Simulation summary

At the r2SCAN level, BaCs2SiO4 (space group Cmce) shows a crystal density of 4.96 g/cm³, an energy above the convex hull of competing phases of 11 meV atom⁻¹ and an E_coh per atom of 5.06 eV per atom. According to r2SCAN, Fe3Te4 (space group C2/m) has a crystal density of 6.41 g/cm³, an energy above the convex hull of competing phases of 46 meV atom⁻¹, an E_coh per atom of 3.36 eV per atom and a density of states at the Fermi level of 0.43 per eV per atom. At the r2SCAN+rVV10 level, In4ZnCdLi4Se4S6 (space group P2_1/m) shows a crystal density of 4.11 g/cm³, an energy above the convex hull of competing phases of 40 meV atom⁻¹ and an E_coh per atom of 3.47 eV per atom. According to r2SCAN+rVV10, BiSn3In (space group P2_1/m) has a crystal density of 7.84 g/cm³, an energy above the convex hull of competing phases of 130 meV atom⁻¹, an E_coh per atom of 3.00 eV per atom and a density of states at the Fermi level of 0.46 per eV per atom. At the r2SCAN level, La3B3N (space group R3m) shows a crystal density of 5.69 g/cm³, an energy above the convex hull of competing phases of 55 meV atom⁻¹, an E_coh per atom of 5.75 eV per atom and a density of states at the Fermi level of 0.33 per eV per atom. At the r2SCAN level, W5Si6 (space group I4/mmm) shows a crystal density of 11.87 g/cm³, an energy above the convex hull of competing phases of 4 meV atom⁻¹, an E_coh per atom of 6.42 eV per atom and a density of states at the Fermi level of 0.23 per eV per atom. At the PBEsol level, Mo2TaC3 (space group P6_3/mmc) shows a crystal density of 10.88 g/cm³, an energy above the convex hull of competing phases of 40 meV atom⁻¹ and a density of states at the Fermi level of 0.30 per eV per atom. According to r2SCAN, AlGaTi3C2 (space group R3m) has a crystal density of 4.81 g/cm³, an E_coh per atom of 5.86 eV per atom and a density of states at the Fermi level of 0.204 per eV per atom. At the r2SCAN+U level, V2PbO7 (space group P2_1/c) shows a crystal density of 3.73 g/cm³. According to r2SCAN, MoBeO4 (space group I-4) has a crystal density of 2.46 g/cm³, an energy above the convex hull of competing phases of 13 meV atom⁻¹ and an E_coh per atom of 5.80 eV per atom. At the r2SCAN level, Ga4Ni12B (space group P4/mmm) (no spin) shows a crystal density of 8.94 g/cm³, an E_coh per atom of 4.59 eV per atom and a density of states at the Fermi level of 0.699 per eV per atom. According to r2SCAN, SnIrMg (space group Fddd) has a crystal density of 9.77 g/cm³, an E_coh per atom of 4.39 eV per atom and a density of states at the Fermi level of 0.292 per eV per atom.